DFT results

CGe2O2 (I-4m2) by mBJ -> average electron effective mass 0.37 m_0
CaO6SrZr2 (I-42m) by r2SCAN meta-GGA -> average electron effective mass 0.88 m_0